Simulation summary

r2SCAN+D3(BJ) run on 2H-gallium monosulfide, 2D form, 1 ML finished: valence band maximum below the vacuum level = 6.52 eV [observed: GaS (P63/mmc): ionisation energy = 6.5 eV]